DFT results

Calculations on an O vacancy near the interface of monoclinic HfO₂ with its (001) face on amorphous SiO₂ (site in the amorphous SiO₂ film, 4.8 Å off interface 1, CN = 2 (Si)) with HISS (remark: one site in one model; a metastable level in HSE06; the same calculation in HSE06 missed its lab check) yield a thermodynamic transition level ε(+2/+1) referenced to the valence band maximum of monoclinic HfO₂ of 2.44 eV and a thermodynamic transition level ε(+1/0) referenced to the valence band maximum of monoclinic HfO₂ of 1.74 eV.